DFT results

Formula	Symmetry	Method	Result
monoclinic V₆O₅F₁₉	Cm	r2SCAN+U+rVV10	valence band DOS mass 7.6 m0; effective valence band density of states (300 K) 5.2e+20 cm^-3; E(VB) − E(VB−1) in the spin channel of the valence-band maximum 1.50 eV
tetragonal Ti₃B₂	P4/mbm	r²SCAN	NN B–B separation 1.76 Å; NN Ti–B separation 2.40 Å
monoclinic K₂Li₂PaTe₄	C2/m	HSE	calculated band-gap energy 2.1 eV
Au2GeBi	R-3m	r²SCAN	principal component of the electric field gradient at the germanium site 4.90 ×10²¹ V/m²; η_Q(Ge) 0.00; modulus of the germanium nuclear quadrupole coupling e²Qq/h 23.2 MHz; highest-frequency Ge NQR line 3.87 MHz; principal component of the electric field gradient at the bismuth site -4.84 ×10²¹ V/m²; η_Q(Bi) 0.00
orthorhombic SrPtIn₄	Cmcm	r²SCAN	NN Pt–In separation 2.69 Å; NN In–In separation 3.01 Å; NN Sr–In separation 3.32 Å
cubic Cs₂KSmCl₆	Fm3̄m	r2SCAN+rVV10	E_f -2.5 eV per atom
tetragonal Li₂MnF₄	P4₃22	r2SCAN+U	formation energy relative to the convex hull 34 meV atom⁻¹; density 3.16 g cm⁻³
orthorhombic CeRuB₂	Pnma	r²SCAN	bulk modulus B 190 GPa